Compound & Symmetry & Case & Method & Remark & Result \\
\hline
(112̄0)-oriented trigonal CrPtTe₂ surface & P3̄m1, no. 164 & film 8.4 angstroms in thickness & GGA-PBEsol & doubtful & electron spin polarization in an energy window around EF 11.73 % \\
BaSi₂ (barium disilicide) & - & thin film exposing the (112̄0) face, ≈10 Å thick, Ba → Sr substitution at the outermost Ba sites & WC & - & density of states within about 0.2 eV of the Fermi energy 0.340 states/eV per atom \\
AlB2-type yttrium disilicide & - & neutral Si vacancy (V_{Si}), in the yttrium-rich limit, using a cell of 24 atoms & PW91 & doubtful: it includes the strain energy of another functional's geometry & formation energy E_f -1.6 eV \\
bct tin & I4/mmm, no. 139 & - & revPBE & - & density of states within about 0.4 eV of the Fermi energy 0.561 states/eV per atom; C11 50.69 GPa; C12 38.40 GPa; C13 41.63 GPa; C33 34.52 GPa; C44 10.31 GPa \\